Calculated properties

compound  system  theory  remark  result
clean (110) surface of molybdenum  reaction Ru(cymene)(chd) → Ru(cymene)* + chd* (Ru(cymene)(chd) = (1,3-cyclohexadiene)(p-cymene)ruthenium), 1.12 nm² supercell  r2SCAN+rVV10  this method missed its lab check on barriers; a higher saddle may lie on the way; crowded by its periodic images; the adsorbed molecule has a nearly broken bond  activation barrier (from the adsorbed state) 2.08 eV
clean (111) surface of copper  reaction Si(OH)(OtBu)3 → C12H27O4Si* + H* (by O-H scission; Si(OH)(OtBu)3 = tris(tert-butoxy)(hydroxy)silane) at a full inhibitor layer of butanethiol (bound by BuSH → C4H9S* + ½ H2; 6.1 per nm²), 10 Pa gas pressure, 1.48 nm² cell  transition-state theory on optB88-vdW//r2SCAN+rVV10  not checked against measurements; a structure isn't fully relaxed; a surface atom is drawn up, over an unknown barrier; an inhibitor lifts off the surface, over an unknown barrier; from a constrained structure, not a true saddle; includes a rearrangement of the surface; with estimated vibrations  Arrhenius activation energy of the reaction from the adsorbed state (250 °C) 3.79 eV; log10 of the rate constant of the reaction from the adsorbed state in s⁻¹ (250 °C) -22.4; log10 of the reaction probability per collision (250 °C) -35.3